DFT results

SiHOCH(CH3)2* → CH3CH(CH3)O* + SiH* on the Si-terminated C49-TiSi2(021) surface (a < c < b) by harmonic transition-state theory on RPBE//rev-vdW-DF2 -> log10 kb (s⁻¹ per site, unit coverages) at 300 °C 4.4
bond scission of adsorbed SiHCl that gives SiH* and Cl* on molybdenum (111) by harmonic transition-state theory on rev-vdW-DF2 (remark: this method missed its lab check on barriers; no saddle, as the path falls straight to the products; a reactant or product has no intact minimum) -> log10 kb (s⁻¹ per site, unit coverages) at 300 °C -2.2